First-principles data

formula & space group & case & method & result \\
\hline
S2 Sc2 Te1 & Immm & (010) slab, 5.1 Å thick layer & hybrid DFT (HSE06) & calculated bandgap 2.64 eV \\
As1 Ba1 Pd1 & P-6m2 & (11-20) slab, 6.5 Å thick layer & hybrid DFT (HSE06) & calculated bandgap 0.00 eV \\
Se2 Ta1 & Cm & - & rev-vdW-DF2 & density of states within about 0.4 eV of the Fermi energy 0.561 states/eV per atom \\
Mo1 Se2 Te2 V1 & P3m1 & Ga substituting for Mo, sublattice concentration 1/4 & rVV10 & density of states within about 0.4 eV of the Fermi energy 0.535 states/eV per atom; degree of spin polarisation around EF -12.30 %; M_tot per cell 4.161 Bohr magnetons; largest atomic spin magnetic moment 0.908 Bohr magnetons \\